1. (011)-twin boundary in the C54 form of TiSi₂, with a the shortest axis and c the longest: DFT-r2SCAN (remark: not checked against measurements) work of separation per unit area 3.71 J/m^2
2. CH₃OH* + F* -> CH₃O* + HF* on Ru (0001): harmonic transition-state theory on RPBE//rev-vdW-DF2 common logarithm of the rate constant of the back reaction in s⁻¹ per site, at 300 °C and unit coverages 11.4
3. interstitial H near the SiO₂/Si₀.₇₅Ge₀.₂₅(001) interface, with the Si₀.₇₅Ge₀.₂₅ strained to Si, 5.6 Å into the amorphous SiO2 from interface 1, bonded to 1 O at charge +1, bonded to 1 Si at charge -1: DFT-r2SCAN (remark: one site in one model; one charge is only metastable; the same calculation in HSE06 missed its lab check) thermodynamic charge-state transition energy (+1/0) from the valence band top of Si₀.₇₅Ge₀.₂₅ 0.95 eV
4. (2×1) Si(001) with H termination everywhere else, band of the antisymmetric Si-H stretch of SiH3 bonded to Ge (2 modes per cell) at the reacting site after the step SiH3Cl(g) → SiH3* + Cl* (at the two atoms of one dimer (bare Ge and bare Ge)), 2.4 nm² cell: r2SCAN+rVV10 (remark: not checked against measurements; this method's intensities are noisy on Si and Ge, and weak ones by twofold or more; the product may have lower forms) per-cell infrared absorption intensity for light polarized normal to the surface 12 km/mol
5. cubic In₂O₃, point defect Mn_In, in its lowest form at each charge: DFT-HSE06 (remark: the supercell may bias an open shell's anisotropy; not checked against measurements) lowest eigenvalue of the elastic dipole tensor in charge state 0 (positive for lattice expansion) -10.1 eV, intermediate principal elastic dipole component, charge 0 (sign convention: positive = expansive) -6.0 eV, largest eigenvalue of the defect force-dipole tensor at charge 0 (positive when the defect expands the lattice) -2.6 eV
6. rock salt Al0.67Sc0.33N with compensating vacancies on 2.08% of the cation sites and compensating vacancies on 2.08% of the N sites, stress-free, one quasi-random Al31Sc16N47 cell: r2SCAN+rVV10 V per cation 18.85 Å³
7. tellurium–hafnium neutral-atom pair in isolation, lowest electronic state found, positive if the Hf end is positive: scalar-relativistic r2SCAN dipole moment at a separation of 0.9 Å 4.13 D, dipole moment at a separation of 1 Å 3.63 D, dipole moment at a separation of 1.1 Å 0.64 D, dipole moment at a separation of 1.2 Å -0.73 D, dipole moment at a separation of 1.3 Å -0.61 D, dipole moment at a separation of 1.4 Å -0.53 D
8. corundum (Al₂O₃), point defect Fe_Al, charge -2, spin 3/2, about C3 symmetry, nucleus: Al with 6 O at 1.80 to 2.09 Å, 2.76 Å from the atom with the most spin, mean of 3 alike: r2SCAN on HSE06 geometries (remark: the isotropic part lacks core polarization) ²⁷Al isotropic hyperfine coupling constant -0.72 MHz, ²⁷Al anisotropic hyperfine constant b (A∥ = a + 2b) 0.89 MHz
9. α-cristobalite SiO2(101) with 4.9 single silanols per nm², band of the Si-O stretch of OH bonded to Si (mixed with the bend of OH bonded to Si; motion of the slab's own bonds; 4 modes per cell) at the reacting site before the step O-H* + Ru(EtCp)(dmpd) → O-Ru(EtCp)* + Hdmpd (dmpd = 2,4-dimethylpentadienyl), 1.6 nm² cell: rev-vdW-DF2 (remark: not checked against measurements) per-cell infrared absorption intensity for light polarized normal to the surface 320 km/mol
10. ZnInGaO₄ (zinc indium gallium oxide) [R3m], point defect Ti_Ga: r2SCAN with HSE06 band edges (remark: a further charge may be stable; this method missed its lab check) highest stable charge q 1 e, lowest stable charge state q 0.00 e
11. bare TiN(100), reaction [C5H4N]* + MoF6 → F* + [C5H4N]MoF5* at a full inhibitor layer of pyridine (bound by pyridine → C5H4N* + ½ H2; 4.5 per nm²), 1.78 nm² cell: optB88-vdW//r2SCAN+rVV10 (remark: not checked against measurements; in the adsorbed product the ligand only bridges to the surface) reaction energy to the adsorbed products, relative to the separated reactants -1.30 eV
12. SiI₃ transfer from adsorbed cyclo[CH(SiI₃)CHCHCHCH] to the Si-terminated PtSi(011) surface (indexed with b < a < c) to leave adsorbed Cp: harmonic transition-state theory on r2SCAN+rVV10//rev-vdW-DF2 (remark: the same calculation in rev-vdW-DF2 missed its lab check on barriers) log10 k_fwd (s⁻¹) at 200 °C -1.4, log10 k_fwd (s⁻¹) at 300 °C 1.3, log10 k_fwd (s⁻¹) at 400 °C 3.2, log10 of the reaction probability per gas-surface collision at 300 °C 0.0